DFT results

Si-doped Σ5 (210)[001] symmetric tilt grain boundary of bcc Mo (areal solute density 1/0.89 nm⁻²) was studied in r²SCAN (remark: not checked against measurements), where its solute segregation energy at the as-cleaved fracture surface, no redistribution to more stable sites, relative to a substitutional site in bulk Mo (negative means attraction to the surface) equals -1.72 eV.